We ran PET-OMat-S (machine-learned potential) on tetragonal Os4Al3Si [P4/mmm] (in the Fe4Al3Si lattice) (remark: without LO-TO splitting) and found that its highest-frequency Γ mode without LO–TO splitting is 483 cm⁻¹.
We ran PBEsol on tetragonal Mg2Sc2Cu4B [I4/mmm] and found that its mean atomic volume is 15 Å^3/atom.
When NbAgAu [P63/mmc] is calculated with MACE-MPA-0 (machine-learned potential), the softest optical mode frequency at q = 0 (negative if unstable) is 28.75 cm⁻¹.
When orthorhombic HfPb2GeO8 [Cmm2] is calculated with r2SCAN, the average electron effective mass is 0.22 m_0.
We ran SevenNet-l3i5 (machine-learned potential) on rhombohedral K3LuBr6 [R3] and found that its C44 is 5.87 GPa, its νH is 0.348, its polycrystalline longitudinal elastic wave velocity vl is 2.428 km/s, its aggregate shear-wave velocity VS is 1.171 km/s and its Debye characteristic temperature from elastic data is 115.6 K.
We ran BEEF-vdW on BaSbO3 [R-3] and found that its softest optical mode frequency at q = 0 (negative if unstable) is 18.78 cm⁻¹.
When tetragonal AuCd2AlSe4 [I-42m] is calculated with N12, the Debye characteristic temperature from elastic data is 187.8 K.
When trigonal ordered In0.375Ga0.625Se0.625S0.375 [P3m1] (+1.5% biaxial strain parallel to (0001)) is calculated with MACE-MPA-0+D3(BJ) (machine-learned potential) (remark: without LO-TO splitting), the highest-frequency Γ mode without LO–TO splitting is 303 cm⁻¹.